Calculated properties

We ran PET-MAD-S 1.6 (machine-learned potential) on a Pd atom occupying a Ti lattice site in tetragonal TiS2 (space group I4_1/amd, #141) (substituted fraction x = 1/8) and found that its ΔE_sub is 4.06 eV.